First-principles data

- monoclinic BaSi(PO₄)₂ (No. 12): HSE06 calculated smallest direct band-gap energy Eg,dir 7.55 eV
- Ba2Ni2O5 (Aea2): r2SCAN+U largest site-resolved magnetic moment 1.81 Bohr magnetons, μ_0M_s 0.00 T, min(E_non-FM) − EFM -65 meV per magnetic atom
- CuPdO2 (Pmna): r2SCAN+U+rVV10 V/N 11.5 Å³/atom
- cubic NaGaCr₄S₈ (No. 216): a test of r2SCAN's magnetic order (no splitting calculated) HSE06 mean altermagnetic band splitting 0.000 eV
- trigonal MoSbS₄ (No. 143): r2SCAN+rVV10 E_f -0.56 eV per atom
- tetragonal Y₂ZnGeO₆ (No. 88): r2SCAN magnetization M 0.00 Bohr magnetons per atom
- monoclinic NaAgFe₂S₄ (No. 4): r2SCAN V/N 23.2 Å³/atom
- tetragonal ScCd₂Sn (No. 123): r2SCAN+rVV10 E_f -0.39 eV per atom